Simulation summary

compound, symmetry, case, theory, remark, E_form [eV]
Y2Sc4InN7, Imm2, "neutral missing N atom (VN) (site 2 of 7), 28-atom cell, μ_i = μ_i(pure element)", mBEEF, doubtful: it includes the strain energy of another functional's geometry, 2.7
In3Ga5P8, Amm2, "neutral missing P atom (VP) (site 2 of 5), 32-atom cell, μ_i = μ_i(pure element)", HSE06, doubtful: it includes the strain energy of another functional's geometry, 3.0
CoAl3, P4_2/mnm, "neutral Al on the Co site (AlCo), Al-rich limit, 32-atom supercell", PBEsol, -, 1.9
Sc2PdZn5, P2_1/m, "neutral missing Pd atom (VPd), 32-atom cell, μ_i = μ_i(pure element)", MACE-MPA-0 (machine-learned potential), -, 1.7
Co5Pd4Ni3, Cm, "neutral missing Co atom (VCo) (next to 6 Co, 1 Ni and 5 Pd), 36-atom cell, μ_i = μ_i(pure element)", r2SCAN, doubtful: it includes the strain energy of another functional's geometry, 1.1
LaOAt, -, "neutral missing At atom (VAt) in a sheet, 24-atom cell, μ_i = μ_i(pure element)", r2SCAN, -, 3.5
Sr2Pd4GeAs3, P-4m2, "neutral missing Pd atom (VPd) (site 3 of 3), 30-atom cell, μ_i = μ_i(pure element)", BEEF-vdW, doubtful: it includes the strain energy of another functional's geometry, 1.1
Ag6TeO8, R-3, "neutral missing Ag atom (VAg), 30-atom cell, μ_i = μ_i(pure element)", PET-OMAD-S (machine-learned potential), -, 0.2